At the HSE06-D3(BJ)//r²SCAN+rVV10 level, an inhibitor layer of pinacolborane (bound by HBpin + H* → BC6H12O2* + H2) on amorphous HfO2 film surface with an areal OH density of 6.7/nm² (A = 1.19 nm² per cell) (remark: r2SCAN+rVV10 missed its lab check on layers' densities and losses; one patch of a glass that a learned potential made; sensitive to the site) shows a reaction energy per added molecule (from 0 to 0.8 per nm²) of -1.87 eV, a reaction energy per added molecule (from 0.8 to 1.7 per nm²) of -1.65 eV and a reaction energy per added molecule (from 1.7 to 2.5 per nm²) of -1.50 eV.

According to optB88-vdW on rev-vdW-DF2 geometries, an ordered monolayer of the aminosilane C22H49NSi (O-H* + R-SiMe2(NMe2) → O-SiMe2R* + HNMe2, R = octadecyl) on silanol-terminated alpha-quartz SiO2(0001) (9.7 OH nm⁻², all geminal) (remark: not checked against measurements; a small difference, which magnifies errors) has a reaction energy per added molecule (on going from 1.95 to 2.44 per nm², negative if favourable) of -2.2 eV and a reaction energy per added molecule (on going from 2.44 to 3.25 per nm², negative if favourable) of -1.0 eV.

According to ωB97M-V//r²SCAN+rVV10, an inhibitor layer of butanal (bound by butanal → C4H8O*) on amorphous Al2O3 film surface with an areal OH density of 7.2/nm² (A = 1.11 nm² per cell) (remark: r2SCAN+rVV10 missed its lab check on layers' densities and losses; one patch of a glass that a learned potential made; the slab has a lower form; this layer may not form) has a reaction energy per added molecule (from 0 to 0.9 per nm²) of -0.81 eV, a reaction energy per added molecule (from 0.9 to 1.8 per nm²) of -0.91 eV, a reaction energy per added molecule (from 1.8 to 2.7 per nm²) of -0.47 eV, a reaction energy per added molecule (from 2.7 to 3.6 per nm²) of -1.00 eV, a reaction energy per added molecule (from 3.6 to 4.5 per nm²) of -1.02 eV and a reaction energy per added molecule (from 4.5 to 5.4 per nm²) of 0.60 eV.

According to rev-vdW-DF2, an ordered monolayer of the carboxylic acid C12H24O2 (R-COOH → RCOO* + ½ H2, R = undecyl) on bare (111)-oriented copper surface (remark: not checked against measurements; a small difference, which magnifies errors) has a reaction energy per added molecule (on going from 3.64 to 4.55 per nm², negative if favourable) of -1.6 eV and a reaction energy per added molecule (on going from 4.55 to 5.21 per nm², negative if favourable) of -1.4 eV.

At the ωB97M-V//r²SCAN+rVV10 level, an inhibitor layer of trimethoxy(propyl)silane (bound by Si(nPr)(OMe)3 + H* → SiC5H13O2* + CH4O) on model native oxide of W: a-WO3, 4.1 OH nm⁻² (A = 1.46 nm² per cell) (remark: r2SCAN+rVV10 missed its lab check on layers' densities and losses; one patch of a glass that a learned potential made) shows a reaction energy per added molecule (from 0 to 0.7 per nm²) of -0.99 eV, a reaction energy per added molecule (from 0.7 to 1.4 per nm²) of -0.71 eV, a reaction energy per added molecule (from 1.4 to 2 per nm²) of -0.81 eV and a reaction energy per added molecule (from 2 to 2.7 per nm²) of 0.14 eV.

At the rev-vdW-DF2 level, an ordered monolayer of the amine C4H11N (R-NH2 → RNH2*, R = butyl) on bare (0001)-oriented ruthenium surface (remark: not checked against measurements; a small difference, which magnifies errors) shows a reaction energy per added molecule (on going from 3.97 to 4.54 per nm², negative if favourable) of -0.9 eV and a reaction energy per added molecule (on going from 4.54 to 5.29 per nm², negative if favourable) of -1.2 eV.

At the rev-vdW-DF2//r²SCAN+rVV10 level, an inhibitor layer of 1,2-ethanedithiol (bound by ethanedithiol + NH2* → C2H5S2* + NH3) on non-crystalline Si3N4 with 4.3 surface NH2 and 4.3 surface NH per square nanometer (A = 1.16 nm² per cell) (remark: r2SCAN+rVV10 missed its lab check on layers' densities and losses; one patch of a glass that a learned potential made; the slab has a lower form; this layer may not form) shows a reaction energy per added molecule (from 0 to 0.9 per nm²) of -0.49 eV, a reaction energy per added molecule (from 0.9 to 1.7 per nm²) of -0.36 eV, a reaction energy per added molecule (from 1.7 to 2.6 per nm²) of -0.41 eV, a reaction energy per added molecule (from 2.6 to 3.4 per nm²) of -0.02 eV and a reaction energy per added molecule (from 3.4 to 4.3 per nm²) of 0.23 eV.

At the r²SCAN+rVV10 level, an inhibitor layer of methanethiol (bound by MeSH → CH3S* + ½ H2) on W (110), bare (A = 1.48 nm² per cell) (remark: this method missed its lab check on layers' densities and losses; its electronic state is in doubt) shows a reaction energy per added molecule (from 4.7 to 6.1 per nm²) of -1.93 eV, a reaction energy per added molecule (from 6.1 to 6.7 per nm²) of -1.30 eV, a reaction energy per added molecule (from 6.7 to 7.4 per nm²) of -1.37 eV, a reaction energy per added molecule (from 7.4 to 8.1 per nm²) of -0.76 eV and a reaction energy per added molecule (from 8.1 to 8.8 per nm²) of -0.11 eV.

At the r²SCAN+rVV10 level, an inhibitor layer of butylphosphonic acid (bound by BuPO3H2 → PC4H10O3* + ½ H2) on Co (0001), bare (A = 1.47 nm² per cell) (remark: this method missed its lab check on layers' densities and losses) shows a reaction energy per added molecule (from 4.1 to 4.8 per nm²) of -1.75 eV, a reaction energy per added molecule (from 4.8 to 5.4 per nm²) of -1.69 eV and a reaction energy per added molecule (from 5.4 to 6.1 per nm²) of 1.50 eV.

According to r²SCAN+rVV10, an inhibitor layer of trimethoxy(propyl)silane (bound by Si(nPr)(OMe)3 + H* → SiC5H13O2* + CH4O) on O-terminated TiN(111) with 1 ML O on the sites of the next N layer and H on 1/3 of the O atoms (A = 1.62 nm² per cell) (remark: this method missed its lab check on layers' densities and losses) has a reaction energy per added molecule (from 0 to 0.6 per nm²) of -0.80 eV, a reaction energy per added molecule (from 0.6 to 1.2 per nm²) of -0.98 eV, a reaction energy per added molecule (from 1.2 to 1.8 per nm²) of -0.73 eV and a reaction energy per added molecule (from 1.8 to 2.5 per nm²) of -0.15 eV.

According to BEEF-vdW on rev-vdW-DF2 geometries, an ordered monolayer of the thiol C12H23F3S (R-SH → RS* + H*, R = 12,12,12-trifluorododecyl, H* on a surface anion) on clean (101) facet of anatase-phase TiO2 (remark: not checked against measurements; a small difference, which magnifies errors; at one density or more, protons moved, so the layer isn't quite the equation's product) has a reaction energy per added molecule (on going from 2.58 to 3.45 per nm², negative if favourable) of -1.3 eV and a reaction energy per added molecule (on going from 3.45 to 3.88 per nm², negative if favourable) of -0.3 eV.

At the optB88-vdW//r²SCAN+rVV10 level, an inhibitor layer of CF3COOH (bound by CF3COOH → C2OF3* + O* + ½ H2) on Mo (110), bare (A = 1.54 nm² per cell) (remark: r2SCAN+rVV10 missed its lab check on layers' densities and losses; the first product reacted further) shows a reaction energy per added molecule (from 3.9 to 4.6 per nm²) of -1.22 eV.